Calculated properties

[MACE-MPA-0 (machine-learned potential)] trigonal LiHgB2C2 [P-3m1] (remark: doubtful: it relaxed to a cell whose proportions differ from the given one's by over 8%): elastic constant C44 = 1.68 GPa